Within rev-vdW-DF2, the band of the antisymmetric C-H stretch of CH2 bonded to C and S (mixed with the antisymmetric C-H stretch of CH3 bonded to C; one mode per cell) at the reacting site after the step EtSH → SEt* + H* (EtSH dissociates at a bond to H) on bare Cu(111) surface (0.9 nm² cell) (remark: not checked against measurements; the product may have lower forms) is found to have an infrared intensity (per cell, field normal to the surface) of 11 km/mol.

The band of the bend of OH bonded to two Hf (mixed with the Si-O stretch of O bonded to Hf and Si; the higher in wavenumber of 2 such; one mode per cell) at the reacting site after the step O-H* + SiMe3Cl → O-SiMe3* + HCl on hydroxylated (-111)-oriented monoclinic HfO$_{2}$ surface with 2.3 × 10¹⁴ terminal and 2.3 × 10¹⁴ bridging OH per cm² (1.3 nm² cell) was studied in r2SCAN+rVV10 (remark: not checked against measurements; the product may have lower forms), where its infrared intensity (per cell, field normal to the surface) equals 110 km/mol.